DFT results

The removal of one surface atom as SrBr2(g) on tetragonal SrTiO3(001) surface with SrO termination, bare to begin with, plus 7.4 adsorbed HBr per nm² (surface unit cell of 1.21 nm²) was studied in rev-vdW-DF2//r²SCAN+rVV10 (remark: not checked against measurements; a rebuilt layer, which a real surface needn't reach; an upper bound), where its lowest-energy removal cost among the sites examined, any ligands taken off the surface equals 3.29 eV.
The removal of one surface atom as GeI2(g) on Ge(100)-p(2×2) + 6.3 I/nm², adsorbed on the bare buckled-dimer surface (surface unit cell of 1.28 nm²) was studied in RPBE//r²SCAN+rVV10 (remark: not checked against measurements; an upper bound), where its lowest-energy removal cost among the sites examined, any ligands taken off the surface equals 1.06 eV.